crystal  space group  functional  result
Sn3FeZr5  P63/mcm  r2SCAN  ωp 2.66 eV; rms Fermi velocity ⟨v_F²⟩^(1/2) 3.16 ×10⁵ m/s; λ × ρ0 23.9 ×10⁻¹⁶ Ω m²; smallest principal plasma frequency 1.82 eV; maximum Drude plasma frequency 3.81 eV; ρλ product along the best axis 12.5 ×10⁻¹⁶ Ω m²
AlYBa2O5  P21/c  r2SCAN shifted to the HSE06 gap  refractive index n (λ → ∞) 1.87; electronic part of the relative permittivity (εel) 3.48; refractive index at 589 nm 1.89; long-wavelength birefringence 0.024; birefringence at 589 nm 0.025; Abbe coefficient 43
InPtTi2  P4/mmm  r2SCAN  mean Bader basin volume V_Bader of Ti 11.6 Å^3; mean Bader basin volume V_Bader of Pt 25.5 Å^3; mean Bader basin volume V_Bader of In 19.8 Å^3
C23H27BrO4  P1  r2SCAN+rVV10  electric field gradient Vzz at Br 73.4 ×10²¹ V/m²; Br-site field-gradient asymmetry parameter 0.12; unsigned quadrupole coupling constant (QCC) of Br 548 MHz; highest Br NQR frequency 275 MHz